{"compound": "CaZn₂Al₂Se₆", "space_group": "#1", "method": "PET-OMAD-S (machine-learned potential)", "bulk modulus [GPa]": 34}
{"compound": "ordered HfSe₀.₅S₀.₅", "space_group": "#74", "method": "GGA-PBEsol", "bulk modulus [GPa]": 121}
{"compound": "YScO₂H₂", "space_group": "#115", "method": "MACE-MPA-0 (machine-learned potential)", "bulk modulus [GPa]": 153}
{"compound": "NaInPbO4", "space_group": "I-4", "method": "GGA-PBEsol", "bulk modulus [GPa]": 31}
{"compound": "PtPd₆Ag", "space_group": "#225", "method": "SevenNet-l3i5 (machine-learned potential)", "bulk modulus [GPa]": 166}
{"compound": "LaGd2In3", "space_group": "P4/mmm", "method": "PET-OMat-S (machine-learned potential)", "remark": "doubtful: it relaxed to a cell whose proportions differ from the given one's by over 8%", "bulk modulus [GPa]": 50}
{"compound": "BaCuF₄", "space_group": "#127", "method": "GGA-PBEsol", "bulk modulus [GPa]": 60}
{"compound": "KRb₂Cu₃P₂", "space_group": "#166", "method": "PET-OMAD-S (machine-learned potential)", "bulk modulus [GPa]": 25}
{"compound": "ordered Mg₁.₅Zn₀.₅SnO₃", "space_group": "#6", "method": "rVV10", "bulk modulus [GPa]": 99}
{"compound": "BaIr2Sb2", "space_group": "I4/mmm", "method": "HSE", "bulk modulus [GPa]": 76}
{"compound": "MnW₃B₈", "space_group": "#69", "method": "MACE-MPA-0 (machine-learned potential)", "remark": "not the ground state", "bulk modulus [GPa]": 219}
{"compound": "NbCo4Ga", "space_group": "F-43m", "method": "GGA-PBEsol", "bulk modulus [GPa]": 243}
{"compound": "Co₂CuAl", "space_group": "#225", "method": "HSE", "remark": "doubtful", "bulk modulus [GPa]": 117}
{"compound": "Al5P2AsBi2", "space_group": "I-4m2", "method": "PET-MAD-S 1.6 (machine-learned potential)", "bulk modulus [GPa]": 61}
{"compound": "RhCuGa₂", "space_group": "#119", "method": "HSE", "bulk modulus [GPa]": 158}
{"compound": "Sr₄MgO₅", "space_group": "#139", "method": "GGA-PBEsol", "bulk modulus [GPa]": 94}